{"compound": "Mg at the Σ19 (331)[1-10] symmetric tilt CSL boundary in fcc Al", "system": "1.15 solutes per nm² of boundary", "method": "RPBE", "remark": "the same calculation in r2SCAN missed its lab check", "energy change on moving the solute from its most stable bulk Al site to the most stable segregation site (negative if bound) [eV]": -0.23}